Calculated properties

Au4Sn3 (space group No. 220), substitutional Bi impurity at the Sn site, 1 out of 12; DFT-HSE06; density of electronic states g(E) within roughly 0.4 eV on either side of the Fermi level 0.318 states/eV per atom
InCrO3 (space group No. 148); mBEEF; magnetic moment per atom 0.6 μB per atom
CaTlSCl (space group No. 160); r2SCAN+rVV10; effective mass of electrons 1.12 mₑ
Sr2GdO4 (space group Pbam), (010) surface, 5.0 Å film; DFT-PBEsol; specific surface energy 1.0 J m-2
H4MnPO5F (space group No. 2), neutral O vacancy (site 5 of 5), 24 atoms per supercell; r2SCAN+rVV10; average outward displacement of the defect's nearest neighbors -0.221 Å; maximum host-atom displacement 0.590 Å
LaGa2Ge2 (space group No. 164), (11-20) surface, thickness t = 8.8 Å; DFT-r2SCAN; WF 3.7 eV
Ca4Mg5Sc (space group No. 123), (110) surface, thickness t = 8.0 Å; DFT (LDA); density of electronic states g(E) within roughly 0.2 eV on either side of the Fermi level 1.089 states/eV per atom
alpha-Sr2VO4 (space group No. 139), substitutional Ca impurity at the Sr site, 1 out of 10; DFT-PBEsol; density of electronic states g(E) within roughly 0.4 eV on either side of the Fermi level 0.292 states/eV per atom; near-EF spin polarization 69.75 %; cell spin magnetic moment 4.157 μ_B; max. atomic spin moment ms 0.704 μ_B
YPd9In2 (space group No. 123), substitutional Ag impurity at the Pd site (site 4 of 4), 1 out of 18; DFT-PBEsol; substitution energy E_sub 0.2 eV
BeHgZn2S4 (space group R3m), (11-20) surface, 7.5 Å film; DFT-PBEsol; EA 4.1 eV
Cu2BiSbS2F4 (space group No. 38); DFT-HSE06; mean bond length at the Sb site for 8-fold coordination 2.511 Å
ordered ZrCuSiAs0.5P0.5 (space group No. 99), substitutional Mn impurity at the Cu site, 1 out of 8; PBEsol+DMFT; maximum dynamically screened moment of a d shell in the paramagnetic state 2.770 μ_B; maximum equal-time d-shell moment 3.055 μ_B